HSE run on Pb2MgSe3 (No. 164), (10-10) surface, 3.6-Å-thick slab finished: mean distance to the nearest neighbour = 2.642 Å, distance between the film's outermost nuclei = 3.704 Å, shortest distance between two atoms = 2.400 Å